First-principles data

LDA predicts that a sheet of AgP2BiSe6 [R-3, no. 148] (2-layer) has an orientationally averaged effective hole mass (harmonic average) of 1.014 m_e.

SevenNet-l3i5 (machine-learned potential) gives TiNbAu8 intermetallic [P4/m, no. 83] a Hill-averaged shear modulus G_H of 17.35 GPa, an E_VRH of 50.10 GPa, a highest Γ-point phonon frequency of the simulation cell of 170.0 cm-1, a mixing energy relative to TiAu4 and NbAu4 in the I4/m structure of 0.035 meV/atom, a ν_VRH of 0.444 and a longitudinal wave velocity of the polycrystalline aggregate of 3.260 km/s.

PBEsol predicts that the (001) surface of Ti6Ru5Ir intermetallic [Immm, no. 71] (t_film = 19.4 Å) has a DOS near E_F (about ±0.2 eV) of 0.511 states/eV per atom.

PBEsol predicts that Au2Ag2GaSn7 intermetallic [Cm, no. 8] (dopants on nearby sites) has a DOS near E_F (about ±0.4 eV) of 0.426 states/eV per atom.

PBEsol predicts that Se substituting for O in α-PbO2-type GeO2 [Pbcn] (1 in 16) has a substitutional energy of 6.3 eV.

PBEsol gives Co7Al11Ge [P-1] (far pair) a DOS near E_F (about ±0.4 eV) of 0.512 states/eV per atom and an energy of the pair relative to the two isolated defects of 0.029 eV.

r2SCAN predicts that V3GaC [Cmcm] has a lattice parameter a of 2.971 Å, a b-axis lattice constant of 10.17 Å, a c-axis lattice parameter of 7.938 Å, a theoretical density of 6.495 g/cm3, an average nearest-neighbor distance of 2.121 Å and a shortest interatomic contact of 2.003 Å.

r²SCAN+SOC predicts that La_Ta in Ta2GaC MAX phase (1 in every 16 substituted) has a DOS near E_F (about ±0.4 eV) of 0.352 states/eV per atom.

HSE06 gives Rh substituting for Ge in Cu2ZnGeTe4 [I-4] (1 in 4) a calculated E_gap (HOMO-LUMO) of 0.000 eV.

PET-MAD-S 1.6 (machine-learned potential) predicts that the (010) surface of lanthanum thallium telluride LaTl5Te4 [C2/m, no. 12] (t_film = 6.9 Å) has a specific surface energy of 0.3 J/m^2.

r2SCAN gives a (100) film of potassium calcium bromide K2CaBr4 (thickness t ≈ 12 Å (ordered-cell indices), I substitution at the outermost Br sites) a VBM depth below vacuum of 6.1 eV.

SOGGA predicts that Fe_Re (11-fold site) in rhenium phosphide Re3P4 [P-1, no. 2] (1 in every 15 substituted) has a DOS near E_F (about ±0.4 eV) of 0.416 states/eV per atom.

PBEsol gives Pb4Cd2S3Se3 [C2/m, no. 12] (remark: doubtful: the gap is so narrow that the bands may be inverted) a conduction-band effective mass of 0.17 m_e.

mBEEF gives the (100) surface of cesium rubidium osmium oxide CsRbOsO4 [I-4, no. 82] (t_film = 16.6 Å) (remark: doubtful: it includes the strain energy of another functional's geometry) a specific surface energy of 0.2 J/m^2.

PET-OMAD-S+D3(BJ) (machine-learned potential) predicts that GaAlSeS [P3m1, no. 156] has a Hill-averaged shear modulus G_H of 20.78 GPa, an E_VRH of 53.27 GPa, a C11 of 103.6 GPa, a C12 of 31.83 GPa, a C13 of 18.87 GPa and a C33 of 49.04 GPa.

PBEsol gives CdZn3Se2Te2(11-20) [R3m, no. 160] (t_film = 8.4 Å) a calculated bandgap energy of 1.6 eV.